Calculated properties

Q: What does rev-vdW-DF2//r²SCAN+rVV10 give for the reaction C6H6N* + H2 → aniline + H* at a full inhibitor layer of aniline (bound by aniline + OH* → C6H6N* + H2O; 3.8 per nm²) on model Ru native oxide: disordered RuO2 overlayer on Ru(0001), 3.8 OH per nm² (cell footprint 1.57 nm²) (remark: r2SCAN+rVV10 missed its lab check on layers' densities and losses; its electronic state is in doubt; one patch of a glass that a learned potential made)?
A: The activation barrier (from the adsorbed state) is 0.53 eV, the transition-state energy (relative to the separated reactants) is 0.48 eV, the reaction energy (from the separated reactants to the adsorbed products) is -1.08 eV, the reaction energy (from the separated reactants to the separated products) is 0.72 eV and the desorption energy of the gaseous product is 1.80 eV.

Task: estimate the optB88-vdW//r²SCAN+rVV10 result for the reaction WOCl4 → WOCl4* (between the inhibitors) at a full inhibitor layer of butanethiol (bound by BuSH → C4H9S* + ½ H2; 6.1 per nm²), less one molecule per cell, on bare W(110) (1.48 nm² cell) (remark: not checked against measurements; a lower path may exist; its electronic state is in doubt; the adsorbed precursor is ionized, so this holds only at about one per cell; the inhibitors move aside, over an unknown barrier; the reference layer relaxed to a lower form; the top may be a constrained point on the way into the layer).
Answer: activation barrier (from the adsorbed state) 0.25 eV